When MnWCl₅ (space group C222₁, no. 20) is calculated with r²SCAN+U+rVV10, the crystal density is 4.00 g/cc and the formation energy ΔE_cp relative to the most competing phases is 87 meV atom⁻¹.
We ran r²SCAN+U+rVV10 on MnInCl3 (space group Pm-3m) and found that its calculated smallest valence-to-conduction band separation at the same k-point is 3.80 eV.